Simulation summary

| Crystal | System | Functional | Remark | Result |
|---|---|---|---|---|
| Si27C18O45H54 model of organosilicate glass (SiCOH) with a methyl-to-silicon ratio of 2:3 | reaction Si-O + H2O → Si-OH + H-O of one molecule with one Si-O bond, reaction product at one 1.63 Å bond chosen for a low-energy saddle point, where the attacked Si had 4 O neighbours and the leaving O had 2 Si, its other bond lying at 126° to this one | r2SCAN+rVV10 | the glass is a bond-switching model | Si(attacked)–O(leaving) distance 3.41 Å; interatomic distance from the attacked Si center to the O of the reacting molecule 1.62 Å; distance between the O of the molecule and the transferred H 3.50 Å; separation between the departing oxygen and the hydrogen being transferred 0.97 Å |
| amorphous SiO2 | reaction Si-O + H2 → Si-H + H-O of one molecule with one Si-O bond, at one 1.63 Å bond picked as typical, with the attacked Si bonded to 4 O, and the leaving O to 2 Si at an angle of 128° to the bond, in the product | r2SCAN+rVV10 | a learned potential made the glass | Si(attacked)–O(leaving) distance 2.47 Å; r(Si_attacked–H_mol) for the molecule's attacking atom 1.46 Å; distance between the attacking H of the molecule and the transferred H 2.50 Å; separation between the departing oxygen and the hydrogen being transferred 0.97 Å |